DFT results

DD-PBE0 on HSE06 geometries predicts that a missing Ga atom in monoclinic Ga1 In1 O4 Zn1 (P2/m) (Ga and Zn ordered in rows, charge -2, spin 1/2, about Cs symmetry, nucleus: Ga with 5 O at 1.82 to 2.18 Å, 3.92 Å from the atom with the most spin, mean of 2 alike) (remark: this charge is never the stable one; a lower, rearranged state exists; the state is in doubt; the isotropic part lacks core polarization) has an isotropic hyperfine parameter a(⁶⁹Ga) of -5.08 MHz and a dipolar hyperfine coupling T(⁶⁹Ga) (A∥ = A_iso + 2T) of 0.74 MHz.
r²SCAN+rVV10 gives the band of the rock of CH2 bonded to C and N (mixed with the rock of CH3 bonded to C; the lower in wavenumber of 2 such; 2 modes per cell) at the reacting site after the step O-H* + Hf(NEtMe)4 → O-Hf(NEtMe)3* + HNEtMe on alpha-cristobalite SiO₂ (101) surface carrying 4.9 × 10¹⁴ single silanols/cm² (computational cell 1.6 nm² in area) (remark: not checked against measurements; the product may have lower forms) an IR intensity per cell with the field normal to the surface of 0.4 km/mol.